At the HSE06 hybrid DFT level, potassium disilicate (K2Si2O5) (#56) shows a theoretical band gap E_g of 6.29 eV.